First-principles data

compound & space group & case & method & remark & result \\
\hline
O interstitial near the SiO2/Si3N4 interface & - & 3.0 Å into the amorphous SiO2 from interface 1, bonded to 2 Si at charge 0, bonded to 2 Si at charge -2, Fermi level at the VBM of amorphous Si3N4, against O2 molecules & HSE & one site in one model; not converged with the cell's size; not checked against measurements & formation energy, charge state -2 4.40 eV \\
Ir(111) surface step HCHO(a) → CH2(a) + O(a) (1.9 MeCp/nm² preadsorbed) & - & lateral cell area: 1.61 nm² & RPBE//rev-vdW-DF2 & an adsorbed state may be short-lived & reverse activation barrier from the separately adsorbed products 1.08 eV \\
HZO & Pc & Mg at the Hf position paired with W at the Hf position (MgHf–WHf), polar orthorhombic phase, Hf and Zr in alternate (001) planes, charge -2, spin 1, about C1 symmetry, nucleus: Zr with 7 O at 2.03 to 2.26 Å, 3.4 Å from the atom with the most spin & HSE & hardly checked against measurements for such a metal; the isotropic part lacks core polarization & Zr-91 spin-dipolar hyperfine constant A_dip (A∥ = A_iso + 2A_dip) 0.34 MHz \\
hydroxylated m-HfO2(001) slab with 7.6 bridge-bonded OH per nm² of surface & - & surface O atom (bonded to 2 Hf; accepting an H bond from N; 0.8 Å below the adsorbate-free surface's top heavy atom) beside reacted Sn(NMe2)4 (turned into C8H25N4Sn (with H from the slab, on Hf and O)), surface coverage 0.95 nm⁻² & r2SCAN on r2SCAN+rVV10 geometries & other products may be lower & ground-state Bader charge of O -1.28 e; Bader charge of O with the core hole (hole charge included) -0.77 e \\
V_O + 2F defect close to the orthorhombic HfO2(100)/amorphous SiO2 interface & - & located 0.7 Å inside the orthorhombic HfO2 layer from interface 1 & HSE & one site in one model; includes a wider rearrangement of the stack; involves a charge at which the stack's own anions bond to each other; this method missed its lab check & ε(+2/+1) − E_VBM (orthorhombic HfO2) 1.71 eV \\
SrTiO3(001) (tetragonal, TiO2-terminated), starting from the bare surface, with 9.9 O per square nanometre exchanged for 2 F apiece & - & reaction O(surface) + 2 HF(g) → 2 F(surface) + H2O(g), A = 1.21 nm² per surface cell & r2SCAN+rVV10 & not checked against measurements; a rebuilt layer, which a real surface needn't reach; the slab may be too thin & mean energy of reaction for building up this coverage from zero -2.13 eV; mean reaction energy between 7.4 nm⁻² and this coverage -1.89 eV \\
atomic Br adsorbed on Sc/Si-terminated ScSi(010) (axes c < a < b) & - & - & detailed balance with unit sticking on r2SCAN+rVV10//rev-vdW-DF2 & the same calculation in rev-vdW-DF2 missed its lab check on binding energies & log10 of the thermal desorption rate constant k_des in s⁻¹ at 200 °C -34.0; log10 of the thermal desorption rate constant k_des in s⁻¹ at 300 °C -25.6; log10 of the thermal desorption rate constant k_des in s⁻¹ at 400 °C -19.8 \\
cubic gallium phosphide & - & Cd at the Ga position paired with O at the P position (CdGa–OP), charge -1, spin 1/2, about C3v symmetry, nucleus: Ga with 4 P at 2.36 to 2.37 Å, 3.99 Å from the atom with the most spin, mean of 3 alike & r2SCAN on HSE06 geometries & this charge is never the stable one; probably depends on the cell's size & net unpaired spin inside the atomic Voronoi polyhedron 0.007 electrons \\
orthorhombic rhodium silicide & Pnma & Cr in solid solution, element-rich limits at μ_i = μ_i(pure element) or where a vacancy formation energy reaches zero, other compounds neglected & r²SCAN & not checked against measurements & equilibrium activation energy for diffusion by the interstitial mechanism, relative to its most stable site (Rh-rich limit) 2.94 eV; equilibrium activation energy for diffusion by the interstitial mechanism, relative to its most stable site (Si-rich limit) 4.16 eV \\
beta-Ga2O3 & C2/m & Hf on Ga's site next to a vacancy of Ga, charge -1, spin 1/2, on the Ga site with 4 O at a mean 1.84 Å and the Ga site with 4 O at a mean 1.84 Å, about Cs symmetry, nucleus: Ga with 4 O at 1.83 to 1.86 Å, 4.28 Å from the atom with the most spin & HSE & this charge is never the stable one & nuclear quadrupole coupling constant (NQCC) of gallium-69 15.5 MHz; nuclear quadrupole coupling asymmetry η 0.86; net unpaired spin inside the atomic Voronoi polyhedron 0.000 electrons \\
La-doped Σ9 (114)[1-10] symmetric tilt grain boundary in bcc Mo & - & Γ = 1/0.84 atoms/nm² & GGA-PBEsol & only its sign in r2SCAN was checked against measurements & Rice-Wang strengthening energy per solute atom (positive = strengthening, negative = embrittling), solute left at its as-cleaved site -1.82 eV \\
alpha-alumina & R-3c & F at the O position paired with La at the Al position (FO–LaAl), charge-state-specific ground-state geometry & r²SCAN & its two charges lie on unlike sites or axes; not checked against measurements & (+/−) level relative to the valence band maximum 6.17 eV; pressure coefficient of the energy separation from the VBM up to the (+1/-1) level 8 meV/GPa; d(E_C − E_T)/dp, +1/-1 level 42 meV/GPa \\
the reaction Ni(iPr-dad)2(g) + 4 H2(g) → Ni(s) + 2 CH3CHCH2(g) + 4 HCN(g) + 6 CH4(g) & - & iPr-dad: 1,4-diisopropyl-1,4-diazabutadiene & rev-vdW-DF2 & this method missed its lab check, putting depositions too far uphill & electronic energy of reaction 2.76 eV; thermodynamic driving force as ΔG of reaction at 200 °C, each gas at 1 bar -3.42 eV; thermodynamic driving force as ΔG of reaction at 300 °C, each gas at 1 bar -4.66 eV; thermodynamic driving force as ΔG of reaction at 400 °C, each gas at 1 bar -5.88 eV \\
wurtzite gallium nitride & - & B at the Ga position paired with Mg at the Ga position (BGa–MgGa), charge-state-specific ground-state geometry & r²SCAN & not checked against measurements & defect relaxation volume in charge state -1 at E_F = E_VBM -10.3 Å³; relaxation volume ΔV_rel of the -1 charge state, Fermi energy at the conduction band edge -16.0 Å³; slope of defect formation energy vs. (001) biaxial tensile strain, charge state -1, Fermi level at VBM 206 meV/%; rate of change of the formation energy with uniaxial-stress tensile strain along [100], q = -1, Fermi energy at the valence band edge, lowest value over orientations 55 meV/%; max. dE_f/dε over orientations (uniaxial stress ∥ [100], tensile ε > 0, q = -1, E_F = E_VBM) 81 meV/% \\
4H-silicon carbide & - & C-on-Si antisite paired with Sc at the Si position (CSi–ScSi), 4H polytype, charge -1, C1 symmetry, local vibrational mode: the highest of 5, mostly of atoms other than the defect's C, in a phonon gap & r²SCAN & - & proportion of the vibrational mode's kinetic energy localised on one carbon atom 1.65 Å from the defect's carbon 0.37; proportion of the vibrational mode's kinetic energy localised on one carbon atom 1.71 Å from the defect's carbon 0.16; kinetic energy distribution (KED) fraction for the C atom in the defect 0.05 \\
a-SiO2 terminated by OH at an areal density of 4.1 nm⁻² & - & band of the scissor of CH2 bonded to C and O (mixed with the antisymmetric deformation of CH3 bonded to C; one mode per cell) at the reacting site after the step O-H* + SiMe3(OEt) → O-SiMe2(OEt)* + CH4, A_cell = 1.5 nm² & r2SCAN+rVV10 & one small patch, and a learned potential made the glass; the product may have lower forms & proportion of the band due to the named motion 79 % \\
(111) face of bare platinum & - & ordered monolayer of the sulfonic acid C10H5F17O3S (R-SO3H → RSO3* + ½ H2, R = 1H,1H,2H,2H-perfluorodecyl), 3 molecules/nm², 1 per cell & optB88-vdW on rev-vdW-DF2 geometries & this kind of calculation missed its lab check; such changes were mostly too negative; noisy by about 0.05 eV & change in work function after coating (Δφ) -0.18 eV \\
β-Si3N4(0001) with 6.0 Si-H and 6.0 NH per nm² & - & etch step (*N)2(*NH)SiH + HF(g) + H2O(g) → (*N)(*NH)SiHF + *NH + H2O(g) (HF breaking the Si-N back bond (to *N), with H2O as the proton's relay), 1.50 nm² cell & rev-vdW-DF2//r2SCAN+rVV10 & r2SCAN+rVV10 missed its lab check on barriers & E_act (adsorbed reactants → TS) 0.89 eV; transition-state energy relative to the separated reactants -0.03 eV; reverse barrier from the adsorbed products 0.16 eV \\
cubic cobalt & Fm-3m & under [111] uniaxial tensile stress & GGA-PBEsol & past the first instability in PBEsol & lateral strain ε_lat normal to the plane containing the load axis and [1-10] at 27.5% longitudinal tensile strain -3.1 %; lateral strain ε_lat normal to the plane containing the load axis and [1-10] at 30% longitudinal tensile strain -3.3 %; lateral strain ε_lat normal to the plane containing the load axis and [1-10] at 32.5% longitudinal tensile strain -3.4 % \\
cubic yttrium oxide & Ia-3 & Ca at the Y position paired with Hf at the Y position (CaY–HfY), charge +1, spin 1/2, on the Y site with 6 O at a mean 2.28 Å and the Y site with 6 O at a mean 2.28 Å, about C1 symmetry, nucleus: Y with 6 O at 2.17 to 2.53 Å, 2.53 Å from the atom with the most spin & DD-PBE0 on HSE06 geometries & the isotropic part lacks core polarization & isotropic part of the ⁸⁹Y hyperfine tensor 8.17 MHz; ⁸⁹Y dipolar hyperfine coupling constant T (A∥ = A_iso + 2T) -2.14 MHz \\
gas-phase dissociative ionization e⁻ + CrO2H(NMe2) → CrO2(NMe2)⁺ + H + 2 e⁻ & - & - & CCSD(T)//ωB97X-D3(BJ) & not checked against measurements; some of this molecule's thresholds have a large triples correction & 0 K thermochemical threshold energy 11.64 eV \\
the reaction SiH3CH3* → CH3* + SiH3* on Si-terminated NiSi2(111) precovered with 5.2 CH2CHCH2 per nm² & - & 1.15 nm² cell & harmonic transition-state theory on optB88-vdW//rev-vdW-DF2 & the same calculation in rev-vdW-DF2 missed its lab check on clean surfaces' barriers; the surface itself rearranges; the layer has a lower arrangement that the search missed; the barrier may be too high, as the path starts above the reactants' lowest state; the layer rearranges into a higher form than its reference, and a lower one may exist; the search may have missed a lower arrangement of the layer & base-10 logarithm of the forward reaction rate constant in s⁻¹ at 200 °C -26.9; base-10 logarithm of the forward reaction rate constant in s⁻¹ at 300 °C -20.4; base-10 logarithm of the forward reaction rate constant in s⁻¹ at 400 °C -15.9; lg(k_rev/s⁻¹) at 300 °C, site-normalised, unit coverages -16.3 \\
hydroxylated m-ZrO2(-111) slab with 4.5 bridge-bonded OH per nm² of surface & - & C atom (bonded to H, N and 2 C; C-N 1.47 Å, C-C 1.54 Å) of intact adsorbed SiH3(NiPr2), surface coverage 0.75 nm⁻² & r2SCAN on r2SCAN+rVV10 geometries & a bond of the surface opens & ground-state Bader charge of C 0.43 e; Bader charge of C with the core hole (hole charge included) -0.69 e; core-hole-induced increase in the adsorbate's Bader electron count (overestimates CT) 0.14 \\
orthorhombic dinickel silicide & Pnma & Ta diffusing by the vacancy mechanism, Ni sublattice, paired with V_Ni, lattice parameters b < a < c & r²SCAN & - & Bader atomic charge of tantalum in the transition-state configuration 1.09 e; magnetic moment of Ta at the transition state 0 μB; defect relaxation volume in the saddle-point configuration 9.3 Å³; nearest tantalum-silicon distance at the transition state 2.48 angstrom; nearest tantalum-nickel distance at the transition state 2.53 angstrom \\
Br-doped InGaZnO4 (R3m, 6.25% of O sites substituted, 3.1×10²¹ cm⁻³) & - & Ga and Zn in different layers, q = 0 dopant with periodic images, nearest neighbors 1 Ga and 3 Zn, r2SCAN lattice of the undoped host, site point group 3m, no SOC & LAK on r2SCAN geometries & not checked against measurements; the structure may be peculiar to so small a cell & ratio of free-electron concentration to dopant concentration 1 \\
cubic diamond (carbon) & - & B at a substitutional site paired with Mg at a substitutional site (BC–MgC), q = 0, S = 1/2, approximate Cs symmetry & DD-PBE0 on HSE06 geometries & - & total spin population on the B atoms 0.00 electrons; total spin population on the C atoms 0.94 electrons; total spin population on the Mg atoms 0.06 electrons \\
transition state of the gas-phase reaction Hf(MeCp)2(CH3)2 + SiH(NH2)3 → HfH(MeCp)(CH3)2 + Si(NH2)3(cyclo[C(CH3)CHCHCHCH]) & - & singlet path; second reactant: a molecular model of a hydride on nitride; surface modeled: silicon nitride & ωB97X-D3(BJ) & another of the model's groups binds in the highest saddle, which may lie too low & imaginary-mode wavenumber (magnitude) 119 1/cm; additional inter-reactant Hf–Si bond distance 2.97 angstrom; Hf–Si Mayer BO (additional inter-reactant bond) 0.30; additional inter-reactant Hf–N bond distance 2.30 angstrom; Hf–N Mayer BO (additional inter-reactant bond) 0.51; Hirshfeld group charge Q of the atoms originating from the first reactant -0.03 e \\
the aqueous cleavage of the Sc-N bond of ScCl2(H2O)-NHSc(OH)2(H2O) (a cluster model of ScN) by H2O2 (keeping its O-O bond) & - & 3 further explicit waters, etchant at 1 mol/L, a path on which the metal first binds the new group & ωB97M-V/C-PCM//B3LYP-D4 & this method missed its lab check; the change with temperature is unreliable; rough, as its top isn't a saddle; the metal has fewer neighbors than in many solids, so may react far more easily than its film; the metal may hold too few waters; ωB97M-V's barriers on metals are below measured ones; forms with a further bridge, which can be much lower, were left out & log10 of the per-bond transition state theory rate in s⁻¹ at 80 °C in 1 M etchant 3.6 \\
reaction ZrBr4* + AlCl2* → AlBrCl2* + ZrBr3* on Al-terminated D023-ZrAl3(110) & - & - & harmonic transition-state theory on rev-vdW-DF2 & this method missed its lab check on barriers & log₁₀(k_1/s⁻¹), forward step, per site with θ = 1 for each adsorbed reactant, T = 200 °C 5.2; log₁₀(k_1/s⁻¹), forward step, per site with θ = 1 for each adsorbed reactant, T = 300 °C 6.4; log₁₀(k_1/s⁻¹), forward step, per site with θ = 1 for each adsorbed reactant, T = 400 °C 7.3; lg(k_rev/s⁻¹) at 300 °C, site-normalised, unit coverages 9.9 \\
amorphous Ga-Zn oxide (Ga:Zn = 1:2) & - & Ga atom (bonded to 4 O; 3.35 Å from the defect) at an O vacancy with one H 4.0 Å away (charge -1; as H on metal; the missing O was bonded to 1 Ga and 2 Zn; the metals nearest to the vacant site are Zn at 1.4 Å, Zn at 1.7 Å, Ga at 2.1 Å, Ga at 3.1 Å and Zn at 3.2 Å) & r²SCAN & such values missed their lab check; a learned potential made the glass; metals trap two of the electrons, and in HSE06 such forms are almost never as stable as charge +1; the sign means little, as η is near 1 & C_Q (e²qQ/h) of ⁷¹Ga -15.8 MHz; asymmetry parameter of the nuclear quadrupole interaction 0.93 \\
amorphous In-Ga-Zn-O (In:Ga:Zn = 2:1:3) & - & O atom (of those within 4 Å) whose 1s level changes most at interstitial H (charge -1) & r2SCAN ΔSCF & not checked against measurements; a learned potential made the glass; some sites aren't minima in HSE06; some sites include a lasting rearrangement of the glass; most sites probably have a lower form & 1σ width of the O 1s core-level shift (CLS) distribution for 28 sites 0.40 eV \\
interstitially incorporated Ru in amorphous SrTiO3 & - & q = +2, cell-to-cell mean & r2SCAN+rVV10 on r2SCAN geometries & not checked against measurements; a learned potential made the glass; a lower path may be missing & effective migration barrier over 10 Å, measured from the lowest site 3.04 eV \\